Simulation summary

* gaseous Rh(allyl)(cod), cod: 1,5-cyclooctadiene: ωB97M-V//PBE0-D3(BJ) multiplicity of the most stable spin state 1
* gas-phase dissociation InMe(SiH3)⁺ → InMe + SiH3⁺: ωB97M-V//ωB97X-D3(BJ) (remark: not checked against measurements) dissociation energy at 0 K 3.22 eV
* atomic hydrogen adsorbed on ruthenium (0001) with CO preadsorbed at 3.9 per nm², surface cell area 1.02 nm²: r2SCAN+rVV10//rev-vdW-DF2 (remark: the same calculation in rev-vdW-DF2 missed its lab check on clean surfaces) ΔE_f (vs. H2(g)) -0.68 eV, coverage-induced change in adsorption energy from the clean surface (positive if weaker) 0.05 eV
* single Ir atom on unsupported graphene with one V_C point defect, relaxed adsorption geometry: r2SCAN+rVV10 Bader partial charge of iridium 0.43 e, local magnetic moment on the Ir atom from Hirshfeld partitioning 0.47 μ_B, total magnetisation 1 μ_B, r_min(Ir–C) 1.88 Å
* polar Pca2₁ ZrO2 with cation-site fractions of 6.25% La and 6.25% Ta, stress-free, Zr28La2Ta2O64 SQS supercell, one configuration: r2SCAN+rVV10 unit-cell volume per cation site 34.48 Å3, ⟨δ_polar⟩ of the anions from fluorite sites 0.282 Å
* the aqueous equilibrium [Fe(H2O)6]³⁺ + C3H3NS ⇌ [Fe(C3H3NS)(H2O)5]³⁺ + H2O, ligand, in any protonation state: thiazole: LC-ωPBE-D3(BJ)/SMD//B3LYP-D4 with no outer waters (remark: the same calculation in ωB97M-V/SMD missed its lab check; the method's mean absolute error on like measurements is 8.8 log units) common logarithm of the equilibrium binding constant at 25 °C 2.9
* α-quartz SiO2 in P3221, Hf on Si's site next to interstitial O, charge 0, atom: Hf with 5 O at 1.92 to 2.14 Å, part of the defect: r2SCAN QTAIM atomic charge of Hf in the ground state 2.59 e
* amorphous InGaZnO4 with a low mass density of 5.24 g cm⁻³, Ga atom (bonded to 4 O; 3.70 Å from the defect) at an O vacancy holding one H (charge +1; as H on metal; the missing O was bonded to 2 Ga and 1 Zn; nearest metals Ga at 1.7 Å, Zn at 1.8 Å, Ga at 2.8 Å, Zn at 3.4 Å and Ga at 3.7 Å): HSE06 on r2SCAN geometries (remark: such values missed their lab check; a learned potential made the glass; the structure isn't a minimum in HSE06; includes a lasting rearrangement of the glass) ⁷¹Ga C_Q -17.3 MHz
* Cu2O(100) with 5.6 bridging OH per 100 Å² (model for the native oxide on copper), reaction O-H* + HfCp2Cl2 → O-Hf(C5H5)2Cl* + HCl (HfCp2Cl2 = dichlorobis(cyclopentadienyl)hafnium), 1.43 nm² supercell: HSE06-D3(BJ)//r2SCAN+rVV10 (remark: not checked against measurements) ΔE_rxn (separated reactants → adsorbed products) -0.77 eV, overall energy change of reaction from isolated reactants to isolated products -0.50 eV, overall reaction energy, separated reactants to separated products (annealed surface) -0.70 eV, energy required to desorb the gaseous product 0.27 eV
* SnHCl2⁺ + Cl + 2e⁻ channel in electron ionization of gaseous SnHCl3: ωB97M-V//ωB97X-D3(BJ) (remark: not checked against measurements) 0 K thermochemical limit for the reaction 11.95 eV
* gaseous Sn(OMe)3⁺, cation of: trimethoxotin: ωB97M-V//ωB97X-D3(BJ) GS spin multiplicity 1
* antipolar Pbca phase of Hf0.5Zr0.5O2 with 6.25% cation-site Ga and 3.12% anion-site F substitution, stress-free, Hf15Zr15Ga2O62F2 SQS supercell, one configuration: LDA (remark: not checked against measurements) shortest axis of the pseudocubic unit cell 4.954 Å, intermediate axis length of the pseudocubic unit cell 5.014 Å, maximum pseudocubic lattice parameter 5.181 Å
* CF adsorbed on the clean Si-Co-Si-terminated CoSi2(111) surface, coverage 0.91 per nm², reacted: split into C (on Si) and F (on Si), 1 C-F bond opened: vdW-DF2 (remark: not checked against measurements; other products may be lower) reactive adsorption energy from the gas (negative if exothermic) -4.73 eV
* amorphous In-Ga-Zn-O (In:Ga:Zn = 3:1:2), O atom (bonded to 1 In and 2 Ga; to 1 In and 3 Ga without the defect; 2.21 Å from the defect) at an O vacancy holding one H (charge +1; as H on metal; the missing O was bonded to 2 In and 1 Ga; nearest metals In at 2.0 Å, In at 2.4 Å, Ga at 2.4 Å, Ga at 3.2 Å and Zn at 3.5 Å): HSE06 on r2SCAN geometries (remark: such values missed their lab check; a learned potential made the glass) C_Q(¹⁷O) 3.56 MHz
* rutile-phase TiO2 doped substitutionally with 1 N in place of O and interstitially with 1 H per 16 formula units, most stable of the configurations tested, unstressed, monoclinic Cm, axes as in ideal rutile with a ≤ b: LDA (remark: not checked against measurements; the rutile cell can't hold a distortion that may lower it) lattice parameter a 4.521 Å, b lattice parameter 4.600 Å, unit cell parameter c 2.923 Å, V_f.u. 30.40 Å3, largest cell-angle deviation Δθ_max from 90° 0.1 degrees
* AlN(10-10) with each surface Al terminated by one F and each surface N by one H, etch step *Al + *NH + HCl(g) + H2O(g) → *Al-Cl + *NH-H + H2O(g) (HCl splitting its H-Cl bond over Al and NH, with H2O as the proton's relay), 0.93 nm² surface cell: r2SCAN+rVV10 barrier ZPE correction (referenced to the adsorbed initial state) 0.10 eV, ZPE(TS) − ZPE(separated reactants) 0.21 eV, E_coads(with ZPE) − E_coads(without ZPE) for both molecules before reaction 0.11 eV, zero-point energy correction to the reaction energy from separated reactants to separated products 0.14 eV
* an isolated pair of neutral Cr and Kr atoms, lowest electronic state found, relative to the separate atoms: scalar-relativistic PBE0 (remark: not checked against measurements) interatomic potential at 2 Å 2.704 eV, interatomic potential at 2.2 Å 1.306 eV, interatomic potential at 2.4 Å 0.664 eV, interatomic potential at 2.6 Å 0.357 eV, interatomic potential at 2.8 Å 0.202 eV, interatomic potential at 3 Å 0.117 eV
* amorphous In-Ga-Zn oxide (In:Ga:Zn = 2:2:1), O atom (bonded to 1 In and 2 Ga; 2.80 Å from the defect) at interstitial H (charge -1; as H on metal; nearest metals Zn at 1.8 Å, In at 1.8 Å, Ga at 2.5 Å, Ga at 3.1 Å and In at 3.2 Å): r2SCAN (remark: not checked against measurements; a learned potential made the glass; usually not the lowest form at this charge; without the cell's charged background, about 0.2 eV higher per unit of positive charge; with the core hole its sign may differ) initial-state O 1s core-level binding energy shift relative to the O average in the defect-free film -0.15 eV, initial-state contribution to the O 1s binding energy shift, referenced to the same atom with no defect present -0.12 eV
* polar orthorhombic (Pca21) HfO2 with Lu on 18.8% of the cation sites and compensating vacancies on 4.69% of the O sites, stress-free, one Hf26Lu6O61 SQS, most favourable unconstrained ferroelectric reversal path identified in a cell of 32 f.u.: r2SCAN+rVV10 (remark: the polar phase is strongly distorted; a more distorted form of the stress-free polar phase is lower) saddle-point volume per cation site 33.89 Å3, computed band-gap energy (at the transition state) 4.16 eV
* HO2⁻-induced Al–N scission in Al(OH)2(H2O)-NHAl(OH)2(H2O) (a cluster mimicking AlN) in aqueous medium via a pathway that preserves the reagent's O–O bond, microsolvated by 3 extra waters, 1 mol/L etchant, metal binds the entering ligand first: ωB97M-V/C-PCM//B3LYP-D4 (remark: this method missed its lab check; the change with temperature is unreliable; the metal has fewer neighbors than in many solids, so may react far more easily than its film; the metal may hold too few waters; ωB97M-V's barriers on metals are below measured ones; forms with a further bridge, which can be much lower, were left out) log₁₀(k_TST/s⁻¹) per bond (80 °C, [etchant] = 1 M) 3.9
* interstitial N in the subsurface of Si-terminated NiSi2(111), areal nitrogen concentration 2.0 nm⁻², lowest-energy configuration with the atom 2.58–5.16 Å below the surface: rev-vdW-DF2 (remark: this method missed its lab check on pure metals; a whole plane shifted sideways, so it may depend on the slab's size) energy of absorption per N atom from NH3 gas with release of 3/2 H2 gas (negative if exothermic) 2.06 eV, energy relative to the adsorbed state N* 0.65 eV
* amorphous HfO2 with 6.7 OH per nm², reaction O-[C3H9Si]* + HfCp(NMe2)3 → O-Hf(C5H5)(NMe2)2* + [C3H9Si]NMe2 (HfCp(NMe2)3 = (cyclopentadienyl)tris(dimethylamido)hafnium) at a full inhibitor layer of (dimethylamino)trimethylsilane (bound by SiMe3(NMe2) + H* → SiC3H9* + C2H7N; 2.5 per nm²), 1.19 nm² cell: r2SCAN+rVV10 (remark: not checked against measurements; one patch of a glass that a learned potential made; other bonds change too) ΔE_rxn (separated reactants → adsorbed products) 0.38 eV
* wurtzite Al0.75Sc0.25N with Mg on 6.25% of the cation sites and compensating vacancies on 2.08% of the N sites, stress-free, one quasi-random Al33Sc12Mg3N47 cell, uniform polarization reversal through the layered hexagonal structure: r2SCAN (remark: the same calculation in r2SCAN+rVV10 missed its lab check; real films switch at far lower fields) forward intrinsic coercive field (maximum-slope estimate from the switching path) 16.9 MV/cm, backward-switching intrinsic E_c, from the steepest gradient of the energy–polarization path 13.6 MV/cm
* amorphous In-Zn mixed oxide with a molar In-to-Zn ratio of 2:1, O atom (neighbours Zn at 2.09 Å (which has 4 O), In at 2.14 Å (3 O), In at 2.18 Å (6 O), In at 2.26 Å (6 O); 3.02 Å from the defect) at an O vacancy (charge +1; the missing O was bonded to 3 In; nearest metals In at 2.0 Å, In at 2.1 Å, In at 2.9 Å, In at 3.2 Å and In at 3.7 Å): HSE06 on r2SCAN geometries (remark: a learned potential made the glass; it may ionize in a larger cell; this form is never the stable one in HSE06) integrated s spin density within the atom's PAW sphere 0.007 electrons, atomic p spin population (PAW sphere) 0.036 electrons
* gaseous SiMe(NC4H8), name: methyl(pyrrolidino)silicon: ωB97X-D3(BJ) Si–C distance (center to ligand) 1.904 Å, Si–N interatomic distance 1.709 Å, ∠C–Si–N 100 degrees
* ordered Hf0.5Zr0.5O2 in #7, C-H pair (C_O–H_i), atomically ordered alloy, global-minimum geometry for each charge state q: DD-r2SCAN (remark: not checked against measurements) relaxation volume for q = -3, E_F at the VBM 11.9 Å3, V_rel (q = -3, E_F = CBM) 5.4 Å3, gradient of formation energy against tensile biaxial strain, (001) plane, charge -3, p-type limit (E_F at VBM) -141 meV/%, slope of defect formation energy vs. tensile strain, uniaxial stress along [100], charge -3, Fermi level at the valence band edge 41 meV/%
* N solute atom at the Σ3 (111) symmetric tilt grain boundary about [1-10] in fcc Ir, area per solute atom of 0.77 nm²: r2SCAN (remark: not checked against measurements) surface segregation energy from an interstitial site in bulk Ir, solute at its most stable site on either fracture surface (negative if bound) -3.07 eV
* gas-phase dissociative ionization e⁻ + HNiPr2 → NHiPr⁺ (rearranged) + iPr + 2 e⁻, parent molecule: diisopropylamine: B2GP-PLYP-D3(BJ)//ωB97X-D3(BJ) (remark: this method's mean absolute error is over its lab check's limit) 0 K thermochemical limit for the reaction 8.12 eV
* Ag (silver) in #225, H interstitial at the (111) intrinsic stacking fault: r2SCAN (VASP) (remark: not checked against measurements) segregation energy at the lowest-energy site in the fault (negative = bound) -0.017 eV
* amorphous In2O3 (a-In2O3), In atom (bonded to 6 O; 3.98 Å from the defect) at interstitial H (charge -1; as a hydroxyl; nearest metals In at 2.5 Å, In at 2.5 Å, In at 2.6 Å, In at 2.8 Å and In at 2.8 Å): HSE06 on r2SCAN geometries (remark: such values missed their lab check, which had only other elements; a learned potential made the glass; it may ionize in a larger cell; metals trap two of the electrons, and in HSE06 such forms are almost never as stable as charge +1; includes a lasting rearrangement of the glass) quadrupole coupling constant C_Q of ¹¹⁵In -230 MHz
* clean molybdenum (110) surface, reaction Mo(PhEt)2 → Mo(PhEt)* + PhEt* (Mo(PhEt)2 = bis(ethylbenzene)molybdenum) at a full inhibitor layer of butanethiol (bound by BuSH → C4H9S* + ½ H2; 5.9 per nm²), less one molecule per cell,, 1.54 nm² supercell: rev-vdW-DF2//r2SCAN+rVV10 (remark: not checked against measurements; a structure isn't fully relaxed; from a constrained structure, not a true saddle; the inhibitors move aside, over an unknown barrier) TS energy relative to separated reactants 8.17 eV, ΔE_TS, inhibited minus uninhibited surface, each at its best site 11.07 eV
* polar Pca2₁ HfO2 with cation-site fractions of 6.25% Sc and 3.12% W, stress-free, Hf29Sc2WO64 SQS supercell, one configuration: LDA (remark: not checked against measurements) lattice parameter a 5.177 Å, unit-cell parameter b 4.968 Å, c lattice parameter 4.992 Å